Crystal  Functional  Remark  Adsorption energy of the atom from vacuum, after it has incorporated into or reconstructed the surface [eV]
single Co adatom on the Mo_0.75Sb_0.25 top layer of Mo(110)  r2SCAN+rVV10  this method missed its lab check on metal adatoms; functionals disagree on its spin; the added element's arrangement is assumed; one such structure, met by chance  -5.222
Re_1 on Al(111)  r2SCAN+rVV10  this method missed its lab check on metal adatoms; functionals disagree on its spin; one such structure, met by chance  -7.177
isolated Pt adatom on Ag(111) at an A step (square microfacet)  r2SCAN+rVV10  this method missed its lab check on metal adatoms; one such structure, met by chance  -5.648
single niobium adatom on a bare InAs(110) surface  r2SCAN+rVV10  this method missed its lab check on metal adatoms; functionals disagree on its spin; one such structure, met by chance  -4.567
single Ge adatom on the uncovered wurtzite ZnO(10-10) surface  r2SCAN+rVV10  not checked against measurements; a lower site may have been missed; one such structure, met by chance  -3.693